DFT results

alpha-gallium nitride, Ga vacancy defect, charge 0, spin 3/2, about C3v symmetry, nucleus: Ga with 4 N at 1.95 to 1.96 Å, 3.56 Å from the atom with the most spin, mean of 3 alike
functional: r2SCAN on HSE06 geometries
C_Q(⁶⁹Ga): 2.34 MHz
net unpaired spin inside the atomic Voronoi polyhedron: -0.001 electrons

gas-phase reaction Ru(C2H5)Cp(CO) + Si(CH3)(OSiH3)3 → Ru(Si(OSiH3)3)(C2H5)(CH3)Cp(CO), second reactant: a molecular model of a methyl; surface modeled: a low-k organosilicate
functional: transition-state theory with Eckart tunneling on r2SCAN-D4//ωB97X-D3(BJ)
remark: not checked against measurements; another of the model's groups binds in the highest saddle, which may lie too low; part of the path wasn't followed, so the barrier may be higher
log10 k at 100 °C (high-pressure limit, k in cm³ molecule⁻¹ s⁻¹): -27.0
log10 k at 200 °C (high-pressure limit, k in cm³ molecule⁻¹ s⁻¹): -24.9
log10 k at 300 °C (high-pressure limit, k in cm³ molecule⁻¹ s⁻¹): -23.6
log10 k at 400 °C (high-pressure limit, k in cm³ molecule⁻¹ s⁻¹): -22.6